Simulation summary

According to r²SCAN+rVV10, monoclinic Sr2Cd2Bi3 (C2/m, No. 12) has a magnetic moment of 0.00 μ_B/atom.